Computed values

Within PBEsol ΔSCF on r2SCAN+rVV10 geometries, a surface Zn atom (bonded to 4 O; 1.3 Å below the adsorbate-free surface's top heavy atom; one of 2 alike) beside the adsorbed product of the step OH* + H2S → SH* + H2O on hydroxylated wurtzite ZnO(0001), with 5.6 bridging OH per nm² (coverage 0.92 per nm²) (remark: its lab check passed, but had no case like this; the slab has an unscreened polarization field; the slab's own field lowers the top's lines by roughly 0.2 eV against the substrate's; the product may have lower forms) is found to have a core-level Zn 2p3/2 binding-energy shift (relative to the substrate's own line) of 0.54 eV.